Calculations on Hg2ZnS3 in Cc with DFT-HSE06 yield a calculated band gap of 1.16 eV.

Calculations on TaNbCu2Al2 in Amm2 with DFT-r2SCAN yield a volume of 14.4 A^3/atom.